Computed values

With DFT-LDA, we obtain for the (100) Mg2SnSiAs4 surface (I-4, no. 82) (12.0 Å thick) an ionization potential (IP) of 4.88 eV. Calculations on a two-dimensional structure of SnZnTe2 with HLE16 (remark: doubtful) yield an ionization potential (IP) of 7.21 eV. With HSE12s, we obtain for the (10-10) SnGe surface (P6_3mc, no. 186) (H-capped slab of thickness 7.5 Å) (remark: doubtful: this k-mesh is coarse for a metal) an ionization potential (IP) of 4.88 eV. Calculations on the (110) orthorhombic lanthanum tantalate surface (7.6 Å thick) with HSE06 hybrid DFT yield an ionization potential (IP) of 6.64 eV. With r2SCAN meta-GGA, we obtain for the (10-10) AlGeO3 surface (P-31m, no. 162) (4.2 Å thick) an ionization potential (IP) of 6.83 eV. Calculations on the (10-10) HfPo surface (P6_3/mmc, no. 194) (12.8 Å thick) with TASK yield an ionization potential (IP) of 3.20 eV. Calculations on the (11-20) surface of CaZn2Bi2 (P-3m1) (9.1 Å film) with r2SCAN+SOC yield an ionization potential (IP) of 3.61 eV. With HSE03, we obtain for the (110) Mg2CdN2 surface (I4/mmm, no. 139) (4.4 Å thick) (remark: doubtful: this k-mesh is coarse for a metal) an ionization potential (IP) of 4.60 eV.